DFT results

Task: estimate the transition-state theory on optB88-vdW//r²SCAN+rVV10 result for the reaction Ru(EtCp)2 → C14H17Ru* + H* (by C-H scission, on the surface's metal atoms; Ru(EtCp)2 = bis(ethylcyclopentadienyl)ruthenium) at a full inhibitor layer of (dimethylamino)dimethyl(octyl)silane (bound by SiMe2(nOct)(NMe2) → SiC12H28N* + ½ H2; 1.1 per nm²) on bare TiN(100) slab (1.78 nm² slab cell, gas phase at 10 Pa) (remark: not checked against measurements; with estimated vibrations).
Answer: log10(k_−1/s⁻¹) for the reverse step at 250 °C 11.4 and log10 of the reaction probability per impingement at T = 250 °C -13.6